Simulation summary

Q: What does r2SCAN+rVV10 give for the reaction NH2(surface) + 1/2 Br2(g) → Br(surface) + 1/2 N2(g) + H2(g) on β-Si3N4(10-10) with 4.5 NH2 and 4.5 NH per nm², after replacing 4.5 NH2 per nm² by Br (1.32 nm² cell) (remark: not checked against measurements)?
A: The mean reaction energy (from zero up to this coverage) is 0.47 eV.